Calculations on the Hg<sub>3</sub>STe<sub>2</sub> (1 0 0) surface in No. 36 (d<sub>slab</sub> = 13.4 Å) with r²SCAN yield a ⟨d<sub>NN</sub>⟩ of 2.641 Å, a slab thickness d between the centres of the outermost atoms of 11.58 Å and a shortest nearest-neighbor distance of 2.525 Å. With HSE, we obtain for the Bi<sub>2</sub>BaO<sub>6</sub> (11-20) surface in No. 162 (d<sub>slab</sub> = 8.4 Å) a ⟨d<sub>NN</sub>⟩ of 2.103 Å, a slab thickness d between the centres of the outermost atoms of 7.624 Å and a shortest nearest-neighbor distance of 1.937 Å. Calculations on the NiPtTa<sub>4</sub> (1 0 1) surface in No. 124 (d<sub>slab</sub> = 5.9 Å) with r²SCAN yield a ⟨d<sub>NN</sub>⟩ of 2.555 Å, a slab thickness d between the centres of the outermost atoms of 4.280 Å and a shortest nearest-neighbor distance of 2.439 Å. With r²SCAN, we obtain for the CuSr<sub>2</sub> (1 0 1) surface in No. 140 (d<sub>slab</sub> = 12.9 Å) a ⟨d<sub>NN</sub>⟩ of 2.958 Å, a slab thickness d between the centres of the outermost atoms of 11.55 Å and a shortest nearest-neighbor distance of 2.447 Å. With r²SCAN, we obtain for the (100) surface of TlCuF3 in I4/mcm (11.9 Å film) a ⟨d<sub>NN</sub>⟩ of 2.062 Å, a slab thickness d between the centres of the outermost atoms of 11.32 Å and a shortest nearest-neighbor distance of 1.812 Å. Calculations on the Mo<sub>4</sub>WTa (1 0 0) surface in No. 65 (d<sub>slab</sub> = 8.9 Å) with r²SCAN yield a ⟨d<sub>NN</sub>⟩ of 2.670 Å, a slab thickness d between the centres of the outermost atoms of 6.745 Å and a shortest nearest-neighbor distance of 2.643 Å. Calculations on the Fe<sub>3</sub>Sc<sub>2</sub>Si (10-10) surface in No. 194 (d<sub>slab</sub> = 4.2 Å) with GGA-PBEsol yield a ⟨d<sub>NN</sub>⟩ of 2.410 Å, a slab thickness d between the centres of the outermost atoms of 3.122 Å and a shortest nearest-neighbor distance of 2.240 Å. Calculations on the (100) surface of SrMgPd in Pnma (7.5 Å film) with r²SCAN yield a ⟨d<sub>NN</sub>⟩ of 2.810 Å, a slab thickness d between the centres of the outermost atoms of 6.463 Å and a shortest nearest-neighbor distance of 2.554 Å. With r²SCAN, we obtain for the SnPtCa (10-10) surface in No. 189 (d<sub>slab</sub> = 6.4 Å) a ⟨d<sub>NN</sub>⟩ of 2.786 Å, a slab thickness d between the centres of the outermost atoms of 4.967 Å and a shortest nearest-neighbor distance of 2.670 Å. With r²SCAN, we obtain for the Al<sub>4</sub>Ni<sub>2</sub>ScCa (0 1 0) surface in No. 38 (d<sub>slab</sub> = 10.0 Å) a ⟨d<sub>NN</sub>⟩ of 2.501 Å, a slab thickness d between the centres of the outermost atoms of 8.578 Å and a shortest nearest-neighbor distance of 2.402 Å. Calculations on the NaBC (11-20) surface in No. 194 (d<sub>slab</sub> = 8.4 Å) with HSE yield a ⟨d<sub>NN</sub>⟩ of 1.856 Å, a slab thickness d between the centres of the outermost atoms of 8.410 Å and a shortest nearest-neighbor distance of 1.408 Å. With r²SCAN, we obtain for the Zn<sub>2</sub>Ta<sub>3</sub>N (0 0 1) surface in No. 213 (d<sub>slab</sub> = 3.5 Å) a ⟨d<sub>NN</sub>⟩ of 2.230 Å, a slab thickness d between the centres of the outermost atoms of 2.653 Å and a shortest nearest-neighbor distance of 1.999 Å.